[r²SCAN] Si substituting for Al at the metastable form of the Σ5 (310)[001] symmetric tilt grain boundary in θ-CuAl2, one solute atom per 0.91 nm² (remark: not checked against measurements): segregation energy at the most stable site, relative to a substitutional site in bulk CuAl2 (negative = favorable segregation) = -0.44 eV